{"compound": "pristine Ru(0001)", "system": "ordered monolayer of the carboxylic acid C5H10O2 (R-COOH → RCOO* + ½ H2, R = butyl), areal density 3.97 nm⁻², 1-molecule supercell", "method": "optB88-vdW on rev-vdW-DF2 geometries", "remark": "not checked against measurements", "reaction energy per molecule (from the uncoated surface and the gas, negative if favourable) [eV]": -1.78}